r2SCAN ΔSCF run on CdTe, sodium on the cadmium site complexed with chlorine on the tellurium site (Na_Cd–Cl_Te), charge 0, atom: Te with 3 Cd at 2.79 to 2.81 Å and 1 Na at 3.04 Å, 3.0 Å from the defect (remark: such values missed their lab check, which had only other elements) finished: core-level Te 3d binding-energy shift (relative to the perfect crystal) = -0.37 eV, initial-state part of the Te 3d shift (relative to the perfect crystal) = -0.45 eV, final-state (screening) part of the Te 3d shift (relative to the perfect crystal) = 0.08 eV